{"compound": "layered hexagonal phase of GaN with a boron cation fraction of 8.33%, constrained to stay flat", "system": "εxx = εyy = -2% referred to the wurtzite phase's (0001) plane, one SQS realization, Ga44B4N48", "method": "r2SCAN+rVV10", "volume per cation site [Å³]": 22.98, "c/a ratio": 1.847, "mean in-plane stress (positive if tensile) [GPa]": -16.9}
{"compound": "w-GaN:Lu with Lu at 16.7% of cation sites", "system": "zero external stress, single Ga40Lu8N48 SQS cell, concerted ferroelectric switching via layered hexagonal geometry", "method": "r2SCAN+rVV10", "volume per cation site (at the transition state) [Å³]": 23.50, "c/a ratio (at the transition state)": 1.374, "theoretical band gap (at the transition state) [eV]": 1.60}
{"compound": "w-AlN:Sb with Sb at 16.7% of cation sites", "system": "zero stress, one Al40Sb8N48 special quasirandom structure (SQS)", "method": "r2SCAN+rVV10", "volume per cation site [Å³]": 22.56, "c/a ratio": 1.610, "mean internal parameter u": 0.3762}
{"compound": "HfO2 + 3.12 at.% Mg (cation basis), orthorhombic Pbca, antipolar, with 1.56% of O sites empty to balance the dopant charge", "system": "Hf31MgO63 SQS supercell, one configuration, matched to the polar phase's (111) plane at -1% biaxial strain, own lowest-energy orientation", "method": "r2SCAN+rVV10", "volume per cation site [Å³]": 32.64, "mean in-plane stress (positive if tensile) [GPa]": -2.7}
{"compound": "polar orthorhombic (Pca21) Hf0.5Zr0.5O2 with Ce on 6.25% of the cation sites", "system": "(111) film at +1% biaxial strain, one quasi-random Hf15Zr15Ce2O64 cell, uniform polarization reversal through the tetragonal structure", "method": "r2SCAN+rVV10", "volume per cation site (at the transition state) [Å³]": 34.25, "theoretical band gap (at the transition state) [eV]": 2.59}
{"compound": "rock salt-type ZnO:Cd (25% of cations)", "system": "zero stress, one Zn36Cd12O48 special quasirandom structure (SQS)", "method": "r2SCAN+rVV10", "volume per cation site [Å³]": 20.95}
{"compound": "wurtzite Al0.75Sc0.25N co-doped with Mg on 2.08% of cation sites and O on 2.08% of anion sites", "system": "zero external stress, single Al35Sc12MgN47O SQS cell, lowest-lying free (unconstrained) switching path found, 48-f.u. cell", "method": "r2SCAN+rVV10", "volume per cation site (at the transition state) [Å³]": 22.70, "c/a ratio (at the transition state)": 1.532, "theoretical band gap (at the transition state) [eV]": 2.97}
{"compound": "polar orthorhombic (space group No. 29) ZrO2 co-substituted with Y (3.12% of cation sites) and Ga (3.12% of cation sites) plus compensating O-site vacancies (1.56% of O sites)", "system": "zero stress, one Zr30YGaO63 special quasirandom structure (SQS)", "method": "r2SCAN+rVV10", "volume per cation site [Å³]": 33.97, "mean polar displacement of the anions from their fluorite sites [Å]": 0.259}